Simulation summary

* GaMoNb in I4mm, #107: r²SCAN calculated E_gap 0.00 eV
* Rb2OsBr6 in I4/mmm: r2SCAN+rVV10 volume per atom 30.8 Å^3/atom
* Pt2MnGa in P4/mmm: r²SCAN resistivity–mean free path product along the worst axis 32.3 ×10⁻¹⁶ Ω m²
* CoEuGe3 in I4mm, #107: r²SCAN D(EF) 0.52 per eV per atom
* NiCu5Zn4 in P4/mmm: r²SCAN Ni local moment 0.27 μB
* AuK5O2Po in P4/mmm, #123: r2SCAN shifted to the HSE06 gap + SOC calculated absorption threshold measured from the band-gap energy 0.62 eV, E_onset (direct absorption, α = 10/μm) 3.26 eV, direct absorption coefficient at 589 nm 0.00 per μm, limiting efficiency of a 0.5-micrometre-thick solar cell based on the direct absorption spectrum 7.8 %
* lithium oxalate in P21/c, #14: r²SCAN electron effective mass me* along the a direction 2.1 m₀, electron m* (∥ b) 3.0 m₀
* Au3Ba8Pd in R-3m, #166: r2SCAN+rVV10 calculated E_gap 0.00 eV